In4BAs4Sb [R3m] / LDA / density of states within about 0.2 eV of the Fermi level: 0.068 states/eV per atom
In3Ru [P4_2/mnm, tetragonal], +1% (110) biaxial strain / HSE06 / computed smallest direct gap: 1.023 eV / energy relative to the unstrained cell: 2.084 meV/atom / mean in-plane stress, positive in tension: 1.792 GPa
Ru4WV5 [P4/mmm, tetragonal] / GGA-PBEsol (remark: without LO-TO splitting) / highest zone-center phonon: 296 cm-1
HfNb9 [P4/mmm] / LDA+SOC / density of states within about 0.2 eV of the Fermi level: 1.587 states/eV per atom
Ga2NiFe4 [R-3m, rhombohedral], -0.75% (0001) biaxial strain / GGA-PBEsol / strain normal to the (0001) plane: 0.457 %
Mo2NbTa3 [I4/mmm, tetragonal], 56% unlike-species pairs, I4/mmm ordering / WC (remark: doubtful: it includes the strain energy of another functional's geometry) / energy relative to the P4/mmm order: 8.225 meV/atom
VMo2Si2 [P4/mbm, tetragonal], +2.4% (001) biaxial strain / GGA-PBEsol / density of states within about 0.2 eV of the Fermi level: 0.875 states/eV per atom / energy relative to the unstrained cell: 14.99 meV/atom / mean in-plane stress, positive in tension: 7.246 GPa
Ni4CuCo3 [Cm, monoclinic] / r²SCAN / volume: 11 Å³/atom
B11 AgTi [P4/nmm, tetragonal], uniaxial strain ∥ [110]: +0.8% / r²SCAN / density of states within about 0.2 eV of the Fermi level: 0.400 states/eV per atom / energy relative to the unstrained cell: 0.263 meV/atom / uniaxial stress, positive in tension: 0.587 GPa
NaCuCdS2 [P3m1], at 6 GPa / TASK (remark: doubtful) / hole mass (harmonic mean over directions): 0.481 m_e
CoRh3Sb4S4 [R3] / r²SCAN / volume: 18 Å³/atom
WMoTa2N2 [P2_1/m, monoclinic] / GGA-PBEsol / formation energy: -0.9 eV/atom